SrNb₂O₆(010) surface [#60], against: SiC by r2SCAN meta-GGA -> semilocal IP 7.64 eV, semi-local DFT electron affinity (EA) 3.26 eV
In₂Ga₂V₂O₁₁(0001) surface [#150] by r2SCAN+rVV10 -> semilocal IP 9.23 eV, semi-local DFT electron affinity (EA) 5.98 eV
K₈SiTe₃F₆(111) surface [#221] by r2SCAN meta-GGA -> semilocal IP 3.74 eV, semi-local DFT electron affinity (EA) 0.92 eV
KMgAs(001) surface [#129] by r2SCAN+rVV10 -> semilocal IP 2.14 eV, semi-local DFT electron affinity (EA) 0.33 eV
KAl₅O₂N₄(001) surface [#119] by r2SCAN+rVV10 -> semilocal IP 0.98 eV, semi-local DFT electron affinity (EA) -3.37 eV
Cs₃TeF(110) surface [#221] by r2SCAN+rVV10 -> semilocal IP 2.27 eV, semi-local DFT electron affinity (EA) -0.47 eV
VO(AsO₄) [#85], (001) facet by r2SCAN+rVV10 -> semilocal IP 8.40 eV, semi-local DFT electron affinity (EA) 5.93 eV
rock-salt CsF [Fm-3m], (100) surface, against: Si by r2SCAN+rVV10 -> semilocal IP 5.89 eV, semi-local DFT electron affinity (EA) -0.19 eV